| compound | symmetry | method | remark | result |
|---|---|---|---|---|
| half-Heusler copper manganese antimonide | - | r2SCAN | - | highest phonon frequency ω_max 207 cm⁻¹; DOS-weighted average phonon frequency ω_av 138 cm⁻¹; Debye temperature Θ_D based on the mean phonon frequency ⟨ω⟩ 265 K; largest gap in the vibrational density of states (VDOS) 0 cm⁻¹; phonon zero-point energy E_ZP 25.7 meV atom⁻¹; constant-volume specific heat capacity at 298 K 0.299 J g⁻¹ K⁻¹ |
| Ca2 Mn1 O6 Zr1 | #14 | r2SCAN+U | - | highest phonon frequency ω_max 782 cm⁻¹; DOS-weighted average phonon frequency ω_av 351 cm⁻¹; Debye temperature Θ_D based on the mean phonon frequency ⟨ω⟩ 674 K; largest gap in the vibrational density of states (VDOS) 130 cm⁻¹; phonon zero-point energy E_ZP 65.3 meV atom⁻¹; constant-volume specific heat capacity at 298 K 0.600 J g⁻¹ K⁻¹ |
| Ba7 Ir6 O19 | #12 | r2SCAN | has imaginary modes; may be too low, without LO-TO splitting | highest phonon frequency ω_max 688 cm⁻¹ |
| NbP4O12 | C2/c | r2SCAN | - | highest phonon frequency ω_max 1377 cm⁻¹; highest zone-centre LO frequency 1371 cm⁻¹; DOS-weighted average phonon frequency ω_av 536 cm⁻¹; Debye temperature Θ_D based on the mean phonon frequency ⟨ω⟩ 1029 K; largest gap in the vibrational density of states (VDOS) 120 cm⁻¹; phonon zero-point energy E_ZP 99.8 meV atom⁻¹ |
| Mg2 Mn1 N2 | #12 | r2SCAN | - | highest phonon frequency ω_max 702 cm⁻¹; DOS-weighted average phonon frequency ω_av 369 cm⁻¹; Debye temperature Θ_D based on the mean phonon frequency ⟨ω⟩ 707 K; largest gap in the vibrational density of states (VDOS) 12 cm⁻¹; phonon zero-point energy E_ZP 68.6 meV atom⁻¹; constant-volume specific heat capacity at 298 K 0.719 J g⁻¹ K⁻¹ |
| half-Heusler YAuSn | - | r2SCAN | may be too low, without LO-TO splitting | highest phonon frequency ω_max 186 cm⁻¹ |
| B3 K1 O9 Sr4 | #40 | r2SCAN | - | highest phonon frequency ω_max 1341 cm⁻¹; highest zone-centre LO frequency 1341 cm⁻¹; DOS-weighted average phonon frequency ω_av 435 cm⁻¹; Debye temperature Θ_D based on the mean phonon frequency ⟨ω⟩ 835 K; largest gap in the vibrational density of states (VDOS) 224 cm⁻¹; phonon zero-point energy E_ZP 81.0 meV atom⁻¹ |
| CuTiO3 | P-1 | r2SCAN | - | highest phonon frequency ω_max 797 cm⁻¹; highest zone-centre LO frequency 797 cm⁻¹; DOS-weighted average phonon frequency ω_av 366 cm⁻¹; Debye temperature Θ_D based on the mean phonon frequency ⟨ω⟩ 703 K; largest gap in the vibrational density of states (VDOS) 0 cm⁻¹; phonon zero-point energy E_ZP 68.1 meV atom⁻¹ |
| Ca4Al6O13 | I-43m | r2SCAN | - | highest phonon frequency ω_max 907 cm⁻¹; highest zone-centre LO frequency 907 cm⁻¹; DOS-weighted average phonon frequency ω_av 431 cm⁻¹; Debye temperature Θ_D based on the mean phonon frequency ⟨ω⟩ 826 K; largest gap in the vibrational density of states (VDOS) 33 cm⁻¹; phonon zero-point energy E_ZP 80.1 meV atom⁻¹ |
| Ag3 Mn1 S4 | #121 | r2SCAN | - | highest phonon frequency ω_max 407 cm⁻¹; DOS-weighted average phonon frequency ω_av 166 cm⁻¹; Debye temperature Θ_D based on the mean phonon frequency ⟨ω⟩ 318 K; largest gap in the vibrational density of states (VDOS) 103 cm⁻¹; phonon zero-point energy E_ZP 30.8 meV atom⁻¹; constant-volume specific heat capacity at 298 K 0.366 J g⁻¹ K⁻¹ |
| Ca1 Se3 Sn1 | #148 | r2SCAN+rVV10 | - | highest phonon frequency ω_max 246 cm⁻¹; highest zone-centre LO frequency 246 cm⁻¹; DOS-weighted average phonon frequency ω_av 139 cm⁻¹; Debye temperature Θ_D based on the mean phonon frequency ⟨ω⟩ 266 K; largest gap in the vibrational density of states (VDOS) 0 cm⁻¹; phonon zero-point energy E_ZP 25.8 meV atom⁻¹ |
| Ca6N2Se3 | R-3c | r2SCAN | - | highest phonon frequency ω_max 555 cm⁻¹; highest zone-centre LO frequency 555 cm⁻¹; DOS-weighted average phonon frequency ω_av 209 cm⁻¹; Debye temperature Θ_D based on the mean phonon frequency ⟨ω⟩ 402 K; largest gap in the vibrational density of states (VDOS) 15 cm⁻¹; phonon zero-point energy E_ZP 39.0 meV atom⁻¹ |
| Er2 S4 Sr1 | #62 | r2SCAN | - | highest phonon frequency ω_max 354 cm⁻¹; highest zone-centre LO frequency 354 cm⁻¹; DOS-weighted average phonon frequency ω_av 177 cm⁻¹; Debye temperature Θ_D based on the mean phonon frequency ⟨ω⟩ 340 K; largest gap in the vibrational density of states (VDOS) 18 cm⁻¹; phonon zero-point energy E_ZP 33.0 meV atom⁻¹ |
| Ca1 O3 Sr2 | #70 | r2SCAN | - | highest phonon frequency ω_max 507 cm⁻¹; highest zone-centre LO frequency 507 cm⁻¹; DOS-weighted average phonon frequency ω_av 243 cm⁻¹; Debye temperature Θ_D based on the mean phonon frequency ⟨ω⟩ 465 K; largest gap in the vibrational density of states (VDOS) 0 cm⁻¹; phonon zero-point energy E_ZP 45.1 meV atom⁻¹ |
| Al1 Na3 P2 | #72 | r2SCAN | - | highest phonon frequency ω_max 423 cm⁻¹; highest zone-centre LO frequency 420 cm⁻¹; DOS-weighted average phonon frequency ω_av 201 cm⁻¹; Debye temperature Θ_D based on the mean phonon frequency ⟨ω⟩ 385 K; largest gap in the vibrational density of states (VDOS) 0 cm⁻¹; phonon zero-point energy E_ZP 37.4 meV atom⁻¹ |
| Rb2CrO4 (rubidium chromate) | #62 | r2SCAN | - | highest phonon frequency ω_max 976 cm⁻¹; highest zone-centre LO frequency 976 cm⁻¹; DOS-weighted average phonon frequency ω_av 320 cm⁻¹; Debye temperature Θ_D based on the mean phonon frequency ⟨ω⟩ 614 K; largest gap in the vibrational density of states (VDOS) 491 cm⁻¹; phonon zero-point energy E_ZP 59.5 meV atom⁻¹ |